BaCa₂Bi₂ in P3̄m1 / PET-OMAD-S (machine-learned potential) (remark: doubtful: the cell and its end members may not have kept one structure) / energy of mixing from Ba3Bi2 and Ca3Bi2 in the P-3m1 structure -33.16 meV/atom